First-principles data

| Formula | Space group | System | Theory | Remark | Substitution energy [eV] |
|---|---|---|---|---|---|
| A15 Ta3Au | Pm-3n | Mn substituting for Ta, 1 in 24 | MACE-MPA-0 (machine-learned potential) | - | 0.16 |
| TaCoGe | F-43m | Ir substituting for Co, 1 in 8 | PBEsol | - | 0.20 |
| tetragonal Al₅V₄ | #139 | Mn-for-vanadium substitution (Mn_V), 1 in 12 | PBEsol | - | 0.34 |
| orthorhombic Sc₄GeTe₃ | #65 | Sb-for-Ge substitution (SbGe), 1 in 4 | r2SCAN+SOC | doubtful: it includes the strain energy of another functional's geometry | -0.02 |